First-principles data

Formula  Symmetry  Functional  Bulk modulus K [GPa]
ordered Ti0.5Hf0.5S0.5Se1.5  P3m1  rVV10  37